1. AgZnPO4 (space group I-4, tetragonal), under biaxial strain of -0.8% in the (001) plane: DFT-PBEsol (remark: without LO-TO splitting) maximum zone-center phonon frequency (no LO-TO splitting) 989 cm^-1
2. In3AlNSb3 (space group Cm, monoclinic): PET-OMat-S (machine-learned potential) (remark: without LO-TO splitting) maximum zone-center phonon frequency (no LO-TO splitting) 731 cm^-1
3. ScTlSnBr6 (space group P312): SevenNet-l3i5 (machine-learned potential) (remark: without LO-TO splitting) maximum zone-center phonon frequency (no LO-TO splitting) 196 cm^-1
4. niobium selenide (NbSe2) (space group P42/mnm, tetragonal), 2.5 GPa: DFT-r2SCAN (remark: without LO-TO splitting) maximum zone-center phonon frequency (no LO-TO splitting) 287 cm^-1